Calculated properties

Compound	Case	Functional	Remark	Initial-state ΔBE(O 1s) vs. the O mean in the defect-free film [eV]	O 1s BE shift (initial state only, same atom, defective minus pristine) [eV]
amorphous InGaZnO4 (cooled at 3 K/ps)	O atom (bonded to 3 In and 1 Zn; 3.42 Å from the defect) at an O vacancy holding one H (charge +1; as H on metal; the missing O was bonded to 2 In and 1 Ga; nearest metals Ga at 1.9 Å, In at 2.0 Å, In at 2.4 Å, Ga at 3.3 Å and Zn at 3.4 Å)	r2SCAN meta-GGA	not checked against measurements; a learned potential made the glass; without the cell's charged background, about 0.2 eV higher per unit of positive charge; with the core hole its sign may differ	0.30	0.14